First-principles data

With r²SCAN, we obtain for orthorhombic In<sub>6</sub>PSb<sub>5</sub> (space group C222) (+2.25% shear, axes [100] and [010]) (remark: without LO-TO splitting) a highest phonon wavenumber at q = 0 (without LO–TO splitting) of 287 cm⁻¹.

Calculations on monoclinic Be<sub>2</sub>KCsBr<sub>6</sub> (space group Cm) (biaxially strained by +0.75% in the (100) plane) with r²SCAN (remark: without LO-TO splitting) yield a highest phonon wavenumber at q = 0 (without LO–TO splitting) of 539 cm⁻¹.

With r2SCAN+D3(BJ)-ATM, we obtain for CdAg2TiS4 (space group I-4) (remark: without LO-TO splitting) a highest phonon wavenumber at q = 0 (without LO–TO splitting) of 407 cm⁻¹.

With GGA-PBEsol, we obtain for Ti4GaGe (space group P4/mmm) (remark: without LO-TO splitting) a highest phonon wavenumber at q = 0 (without LO–TO splitting) of 302 cm⁻¹.

With r²SCAN, we obtain for monoclinic Fr<sub>6</sub>H<sub>2</sub>BrCl<sub>3</sub> (space group Cm) (+3% (100) biaxial strain, out-of-plane dimension fixed) (remark: without LO-TO splitting) a highest phonon wavenumber at q = 0 (without LO–TO splitting) of 505 cm⁻¹.

With GGA-PBEsol, we obtain for monoclinic Zn<sub>2</sub>Si<sub>2</sub>P<sub>3</sub>Sb (space group C2) (constrained to the Cd<sub>2</sub>Si<sub>2</sub>P<sub>3</sub>Sb lattice) (remark: without LO-TO splitting) a highest phonon wavenumber at q = 0 (without LO–TO splitting) of 412 cm⁻¹.

With Stillinger-Weber (force field), we obtain for rhombohedral Cd<sub>7</sub>S<sub>3</sub>SeTe<sub>3</sub> (space group R3m) (remark: without LO-TO splitting) a highest phonon wavenumber at q = 0 (without LO–TO splitting) of 356 cm⁻¹.

Calculations on orthorhombic Nb<sub>2</sub>Se<sub>5</sub> (space group Fdd2) with GGA-PBEsol (remark: without LO-TO splitting) yield a highest phonon wavenumber at q = 0 (without LO–TO splitting) of 318 cm⁻¹.

Calculations on tetragonal B<sub>2</sub>PSb (space group I-42d) with PET-OMAD-S (machine-learned potential) (remark: without LO-TO splitting) yield a highest phonon wavenumber at q = 0 (without LO–TO splitting) of 741 cm⁻¹.

Calculations on rhombohedral InSb<sub>3</sub>SeTe<sub>5</sub> (space group R3m) (constrained to the BiSb<sub>3</sub>SeTe<sub>5</sub> lattice) with r2SCAN+D3(BJ) (remark: without LO-TO splitting) yield a highest phonon wavenumber at q = 0 (without LO–TO splitting) of 176 cm⁻¹.

Calculations on orthorhombic Si<sub>2</sub>Ge<sub>3</sub>C (space group Imm2) (+1.5% shear, axes [010] and [100]) with r²SCAN (remark: without LO-TO splitting) yield a highest phonon wavenumber at q = 0 (without LO–TO splitting) of 651 cm⁻¹.

Calculations on SrYAl4 (space group F-43m) (+1% biaxial strain in the (110) plane, other dimensions held) with GGA-PBEsol (remark: without LO-TO splitting) yield a highest phonon wavenumber at q = 0 (without LO–TO splitting) of 343 cm⁻¹.

With r²SCAN, we obtain for tetragonal WCr<sub>3</sub>Sb<sub>8</sub> (space group P422) (biaxially strained by -3.6% in the (110) plane) (remark: without LO-TO splitting) a highest phonon wavenumber at q = 0 (without LO–TO splitting) of 238 cm⁻¹.

Calculations on tetragonal TiHfSi (space group P4/nmm) (+0.8% [110] uniaxial strain) with r²SCAN (remark: without LO-TO splitting) yield a highest phonon wavenumber at q = 0 (without LO–TO splitting) of 363 cm⁻¹.

With PET-OMat-S (machine-learned potential), we obtain for orthorhombic InCo<sub>2</sub>Y<sub>2</sub> (space group Immm) (remark: without LO-TO splitting) a highest phonon wavenumber at q = 0 (without LO–TO splitting) of 239 cm⁻¹.

With GGA-PBEsol, we obtain for tetragonal TlPdMg<sub>4</sub> (space group I422) (remark: without LO-TO splitting) a highest phonon wavenumber at q = 0 (without LO–TO splitting) of 255 cm⁻¹.

With GGA-PBEsol, we obtain for monoclinic MgH<sub>4</sub>O<sub>2</sub>I<sub>2</sub> (space group C2/m) (remark: without LO-TO splitting) a highest phonon wavenumber at q = 0 (without LO–TO splitting) of 3372 cm⁻¹.

Calculations on tetragonal Ni<sub>2</sub>PdRu (space group P4/mmm) with HSE06 (remark: doubtful: a missing or small moment may come from starting with too little spin, or none; without LO-TO splitting) yield a highest phonon wavenumber at q = 0 (without LO–TO splitting) of 254 cm⁻¹.

Calculations on monoclinic Sc<sub>4</sub>GeSe<sub>2</sub>S (space group P2/m) with MACE-MPA-0 (machine-learned potential) (remark: without LO-TO splitting) yield a highest phonon wavenumber at q = 0 (without LO–TO splitting) of 268 cm⁻¹.

Calculations on SbSeBr (space group P21/m) with HSE06+D3 (remark: without LO-TO splitting) yield a highest phonon wavenumber at q = 0 (without LO–TO splitting) of 230 cm⁻¹.

Calculations on K4H2ClBr (space group P2/m) (at 2 GPa) with r²SCAN (remark: without LO-TO splitting) yield a highest phonon wavenumber at q = 0 (without LO–TO splitting) of 707 cm⁻¹.

Calculations on orthorhombic Mg<sub>3</sub>CaO<sub>4</sub> (space group Cmmm) with r²SCAN (remark: without LO-TO splitting) yield a highest phonon wavenumber at q = 0 (without LO–TO splitting) of 597 cm⁻¹.

Calculations on tetragonal tungsten trioxide (space group P4/ncc) (-3% [110] uniaxial strain) with HSE06 (remark: without LO-TO splitting) yield a highest phonon wavenumber at q = 0 (without LO–TO splitting) of 1114 cm⁻¹.

Calculations on tetragonal NiRh<sub>2</sub>W (space group I4/mmm) with PET-OMat-S (machine-learned potential) (remark: without LO-TO splitting) yield a highest phonon wavenumber at q = 0 (without LO–TO splitting) of 228 cm⁻¹.